Simulation summary

According to HSE06 on r²SCAN geometries, an O atom (bonded to 2 Ga and 1 Zn; 3.46 Å from the defect) at an O vacancy holding one H (charge -1; as H on metal; the missing O was bonded to 1 Ga and 3 Zn; nearest metals Zn at 1.9 Å, Zn at 2.0 Å, Ga at 2.1 Å, Zn at 2.7 Å and Ga at 2.8 Å) in amorphous In-Ga-Zn-O (In:Ga:Zn = 1:3:6) (remark: such values missed their lab check; a learned potential made the glass; metals trap two of the electrons, and in HSE06 such forms are almost never as stable as charge +1) has a ¹⁷O quadrupole coupling C_Q (eQV_zz/h) of 3.90 MHz.
According to BEEF-vdW on rescaled rev-vdW-DF2 geometries, Mg in place of one Si atom 1.6 Å below the Ni/Si-terminated NiSi(010) surface (axes b < a < c) (remark: the same calculation in rev-vdW-DF2 missed its lab check on pure metals) has a formation energy of substitutional Mg on the Si site (referenced to the elemental solids) of 0.70 eV and an impurity segregation energy, E(this site) − E(same site type 5.0 Å deep) of -0.02 eV.
According to r²SCAN+rVV10, the reaction NiCl2(PMe3)* + 2 H* (on O) → Ni vacancy holding 2 H + NiCl2(PMe3)(g) at a top Ni atom (originally bonded to 5 O) on clean NiO(100) (surface area of 1.38 nm² per cell) (remark: not checked against measurements; a structure isn't fully relaxed; another spin state is close in energy) has a desorption energy (E_des) of the etch product of 3.17 eV.
According to HSE06, aluminum vacancy near the a-Al2O3/a-InGaZnO4 interface (distance from interface 1 into the amorphous Al2O3: 1.8 Å) (remark: one site in one model; a metastable level; includes a wider rearrangement of the stack; this method missed its lab check) has a defect level (-1/-2) above E_V of a-InGaZnO4 of 1.58 eV and a defect level (-2/-3) above E_V of a-InGaZnO4 of 1.02 eV.
At the PBEsol on rescaled r²SCAN geometries level, an additional H atom in a-Cu60Zr40 (one amorphous cell, bottleneck saddle of the minimum-barrier percolation path, Cu 1.67 Å, Zr 2.07 Å, Zr 2.14 Å, Zr 2.33 Å nearby, zero-point energy excluded) (remark: the same calculation in r2SCAN missed its lab check on diffusion barriers; for H in metallic glasses such barriers are mostly above the measured ones; a learned potential made the glass) shows an energy barrier to permeation per permeating atom measured from gas-phase H2 of -0.23 eV and a diffusion barrier of 0.75 eV.
At the r2SCAN level, a free-standing (010) slab, 0.52 nm thick, of palladium monosilicide in Pnma (3-atomic-layer film with current flowing along [100] at 300 K) (remark: not checked against measurements) shows a ballistic conductance normalised to width of 2.57 G₀/nm, a G_ballistic/A of 0.385 ×10¹⁵ S/m², a specific ballistic conductance (G/A) divided by its bulk value of 0.636 and a conductivity ratio σ/σ_bulk assuming equal, constant relaxation times of 0.297.
According to LAK on r²SCAN geometries, an In atom (neighbours O at 2.14, 2.15, 2.15, 2.32 and 2.55 Å; H at 1.74 Å; nearest metal Ga at 3.24 Å; 1.74 Å from the defect) at interstitial H (charge -1; as H on metal; nearest metals In at 1.7 Å, In at 2.7 Å, In at 2.9 Å, In at 3.3 Å and In at 3.4 Å) in amorphous In-Ga oxide (In:Ga = 2:1) (remark: such values missed their lab check, which had only other elements; a learned potential made the glass; usually not the lowest form at this charge; includes a lasting rearrangement of the glass) has a ¹¹⁵In C_Q of -385 MHz and an electric field gradient asymmetry parameter of 0.53.
At the r²SCAN with semicore states level, an O atom (bonded to 3 In at 2.05 to 2.21 Å) in a-In2O3 (defect-free quenched configuration #7) (remark: such values missed their lab check; a learned potential made the glass) shows a ¹⁷O quadrupole coupling C_Q (eQV_zz/h) of -5.16 MHz.
At the HSE06 level, the calcium–calcium complex (Ca_Al–Ca_Al) in α-alumina in R-3c (charge -1, spin 1/2, about C1 symmetry, nucleus: Al with 6 O at 1.84 to 1.99 Å, 1.85 Å from the atom with the most spin) (remark: the isotropic part lacks core polarization) shows an isotropic ²⁷Al HFCC of -12.1 MHz and a ²⁷Al dipolar hyperfine coupling b (A_∥ = a_iso + 2b) of 1.00 MHz.
According to r²SCAN+rVV10, Ta_Ti at the 180° domain wall parallel to (100) in the tetragonal phase of BaTiO3 (a and b fixed to the SrTiO3 lattice, q = +1, defect site (0.5, 0.5, 0.5) in the paraelectric reference cell, 65 Å² of wall per defect, wall kept planar as it moves) (remark: not checked against measurements; uncorrected for its images' field, which can attract the wall) has a domain-wall step barrier through the defect, easier direction of 0.223 eV and a domain-wall step barrier through the defect, harder direction of 0.223 eV.
According to HSE06 on r²SCAN geometries, Si substituting for Ga at the Sb core of a 30° Shockley partial in gallium antimonide in F-43m (Burgers vector 1/6⟨112⟩, line along ⟨110⟩, glide plane (111), core structure: glide set, with its core atoms paired along the line, one defect per 17.3 Å of line) (remark: not checked against measurements; includes the potential of a charged line, which depends on the cell; an electronic state is unsure) has a Fermi level above the bulk VBM at which the defect at the core changes between charge states +1 and -1 of 0.48 eV.
According to r²SCAN+rVV10, a surface Hf atom (bonded to 3 O and 3 F, and to C of the adsorbate; 2.7 Å below the adsorbate-free surface's top heavy atom) beside intact adsorbed CO on F/a-HfO2 at 6.7 F atoms nm⁻² (coverage = 0.84/nm2) (remark: one small patch, and a learned potential made the glass; the surface is metastable, as it has a lower form) has a distance from Hf to its nearest bonded O neighbour of 1.95 Å, a longest Hf–O bond length of 2.03 Å, a distance from Hf to its nearest bonded F neighbour of 2.20 Å, a longest Hf–F bond length of 2.25 Å and a bond length between surface Hf and adsorbate C of 2.54 Å.